With DFT-PBE, we obtain for Cu$_2$AlGaSe$_4$ (space group I-4) a mixing enthalpy with respect to I-42d CuAlSe$_2$ and I-42d CuGaSe$_2$ of 1.253 meV atom⁻¹.